## ZnInGaZrN4 (Pm)
HISS+SOC results
computed energy band gap: 2.3 eV

## ordered CdSe$_{0.6}$Te$_{0.4}$ (No. 71)
WC results
mean density of states in a window of roughly ±0.2 eV centred on E$_{F}$: 0.259 states/eV per atom

## Cd2Ge (Fm-3m)
MS0 results
volume per atom: 23 A^3/atom

## Ga3BP3Sb (Amm2)
AM05 results
volume per atom: 20 A^3/atom